First-principles data

formula & space group & system & experiment & functional & result \\
\hline
wurtzite GaSb & P63mc & - & GaSb (zincblende, F-43m): bulk modulus = 57 GPa & r2SCAN & B$_{0}$ 54 GPa \\
Ti$_{3}$Ge$_{2}$SiN$_{8}$ & R3m, #160 & - & - & SevenNet-0 (machine-learned potential) & arithmetic mean of the Voigt and Reuss shear moduli 108.7 GPa; Hill Young's modulus E$_{H}$ 280.4 GPa; C$_{11}$ 373.3 GPa; C$_{12}$ 142.8 GPa; C$_{13}$ 137.0 GPa; C$_{33}$ 416.2 GPa \\
Ru$_{3}$RhCo$_{6}$ & P3m1, #156 & +3% uniaxial strain parallel to [1-100] & - & HSE06 & spin polarization ratio near the Fermi energy -11.41 %; highest spin moment of any atom 2.221 Bohr magnetons \\
Ba$_{2}$OHI & P-1, #2 & P-1 ordered phase, 43% dissimilar pairs & - & r2SCAN & volumetric mass density 4.704 g/cm^3; nearest-neighbor distance averaged over all atoms 2.738 Å; unit-cell edge length a 7.403 Å; lattice constant b 9.017 Å; unit-cell parameter c 9.711 Å \\